Simulation summary

r²SCAN gives the ordered Zr₀.₈Ti₀.₂N (110) surface (I4/m, no. 87) (15.1-Å-thick slab) a γ_surf of 2.3 J m⁻².
DFT-LDA gives MoAl₂ (Cmcm, no. 63) (remark: doubtful: it includes the strain energy of another functional's geometry) a formation energy from the elements of -0.3 eV atom⁻¹.
r²SCAN gives a neutral Si vacancy (site 6 of 11) in Si11C3 (Cm) (42-atom cell, C-rich) (remark: doubtful: a label or description may not fit the structure that was computed) a formation energy E_f of 1.5 eV.
r²SCAN+D3(BJ) predicts that Si-site Ir in CdI2-type SiS₂ (1 of 9 replaced) has a cell spin magnetic moment of 1 μB and a max. atomic spin moment ms of 0.362 μB.
optPBE-vdW predicts that the (10-10) surface of MgScNi (P-62m) (6.1 Å film) has a workfunction of 3.5 eV.
MGGAC gives a neutral Te-on-Pt antisite (next to 3 S and 3 Se) in Pt₃S₂Se₂Te₂ (P3m1, no. 156) (supercell size: 36 atoms) a DOS near EF (about ±0.4 eV) of 0.244 states/eV per atom.
r²SCAN predicts that D0c Pt₃Al has a unit-cell edge length a of 5.468 Å and a unit-cell parameter c of 7.896 Å.
HSE12 predicts that the K₂TiBr₄I₂ (001) surface (C2/m, no. 12) (18.7-Å-thick slab) (remark: doubtful: it includes the strain energy of another functional's geometry) has a γ_surf of 0.0 J m⁻².
PBEsol+DMFT predicts that Ru-site Sn in RuCuO₄ (Pnc2, no. 30) (1 of 4 replaced) has a max. long-lived d moment (PM state) of 0.467 μB and a maximum instantaneous local moment of a d shell of 1.792 μB.
MS1 predicts that the SnBiSe₃ (010) surface (P2₁/m, no. 11) (4.0-Å-thick slab) (remark: doubtful: the gap is so narrow that the bands may be crossed or inverted) has a computed lowest direct band-gap energy E_dir of 0.099 eV.
HSE gives Rh-site Au in ScMnRh₂ (Fm-3m, no. 225) (1 of 16 replaced) (remark: doubtful) a cell spin magnetic moment of 38.79 μB.
r²SCAN+SOC predicts that a neutral missing Pd atom (8-fold site) in Ti₃Pd₄ (R-3, no. 148) (Ti-rich limit, 28-atom supercell) has a formation energy E_f of 0.5 eV.